According to r²SCAN+rVV10, the etch step (*Si)2(*SiH)SiF + HF(g) + H2O(g) → (*Si)2SiF2 + *SiH2 + H2O(g) (HF breaking the Si-Si dimer bond, with H2O as the proton's relay) on Si(100)-(2×1):H with one H on each dimer atom (periodic surface cell, 1.18 nm² in area) has a difference in zero-point energy between the transition state and the adsorbed state (TS minus adsorbed) of -0.05 eV, a ZPE correction to E$_{TS}$ (referenced to separated reactants) of 0.12 eV, a ΔZPE for co-adsorbing both reactant molecules prior to reaction of 0.16 eV and a ΔE$_{ZPE}$ for the reaction, from isolated reactants to isolated products of 0.03 eV.
According to r²SCAN+rVV10, the reaction O-WF5* + H2O + H2O → O-WF4(OH)* + HF + H2O (co-reactant's ligand exchange; following O-H* + WF6 → O-WF5* + HF; the grafted W is bonded to one O of the surface) on hydroxylated (101) surface of α-cristobalite SiO$_2$, 4.9 OH nm⁻², all single silanols (slab model with a 1.63 nm² lateral cell) has a ZPE shift of the forward reaction barrier, from the adsorbed state of -0.04 eV, a zero-point vibrational energy (ZPVE) correction to the TS energy, relative to the separated reactants of 0.18 eV, a zero-point correction to the co-adsorption energy of both molecules before reaction of 0.21 eV and a change in zero-point energy from the separated reactants to the separated products of -0.02 eV.
At the r²SCAN+rVV10 level, the reaction GeH4(g) → GeH3* + H* (dissociative adsorption) at neighbouring atoms of two dimers in one row (bare Ge and bare Ge) on clean silicon (001) surface with a 2×1 reconstruction (slab model with a 2.36 nm² lateral cell) shows a ZPE shift of the forward reaction barrier, from the adsorbed state of -0.05 eV, a zero-point vibrational energy (ZPVE) correction to the TS energy, relative to the separated reactants of -0.03 eV and a ZPE correction to the adsorption energy of the unreacted adsorbed state of 0.01 eV.